Calculated properties

| compound | space group | system | functional | remark | result |
|---|---|---|---|---|---|
| BaRhSi₃ (barium rhodium silicide) | I4mm | - | WC | - | density of states N(E) averaged over approximately E_F ± 0.2 eV 0.385 states/eV per atom |
| TaRhSn | F-43m | - | r²SCAN | - | lattice parameter along the a axis 6.161 angstrom; density ρ 11.43 g cm⁻³; average nearest-neighbour interatomic distance 2.668 angstrom |
| BaGaPO | P3m1 | - | HSE | - | calculated band gap 2.4 eV |
| MnPt3Ga2 | P-3m1 | - | HSE | not the ground state | density of states N(E) averaged over approximately E_F ± 0.2 eV 0.291 states/eV per atom; electron spin polarization in an energy window around E_F -1.09 %; maximum spin magnetic moment on a single atom 4.433 μB |
| SnSi₂ (tin silicide) | I4₁/amd | lattice fixed to that of GeSi₂ | WC | - | density of states N(E) averaged over approximately E_F ± 0.2 eV 0.054 states/eV per atom |
| ZrSn2S2Se4 | P-3m1 | - | HSE | - | calculated band gap 0.9 eV |
| Al₂Ga₂N₂AsSb | Pmm2 | - | WC | - | density of states N(E) averaged over approximately E_F ± 0.4 eV 0.180 states/eV per atom |
| HfPt₂S₂Se₄ | Cm | - | optB88-vdW | - | enthalpy of formation -0.8 eV atom⁻¹ |
| BaCaAuP (barium calcium gold phosphide) | F4̄3m | - | r²SCAN | - | enthalpy of formation -1.0 eV atom⁻¹ |
| BaCaCO3F2 | P63/mmc | - | GGA-PBEsol | - | frequency of the lowest Γ-point optical mode (negative values denote imaginary frequencies) 57.01 cm⁻¹; average ε_∞ 2.889; zero-frequency electronic refractive index (directional average) 1.700; refractive index difference n_e − n_o -0.100 |
| LaNi₂B₂C | I4/mmm | - | GGA-PBEsol | without LO-TO splitting | maximum zone-center phonon frequency (no LO-TO splitting) 1270 cm⁻¹ |
| Sc₄S (scandium sulfide) | R3̄m | - | HSE | - | frequency of the lowest Γ-point optical mode (negative values denote imaginary frequencies) 85.35 cm⁻¹ |